Computed values

crystal  symmetry  case  method  result
AgIn  No. 12  -  PBEsol  density of states within about 0.4 eV of the Fermi level 0.349 states/eV per atom
WReSe4  -  atomically thin sheet, on the lattice of WReS4  PBEsol  density of states within about 0.2 eV of the Fermi level 0.360 states/eV per atom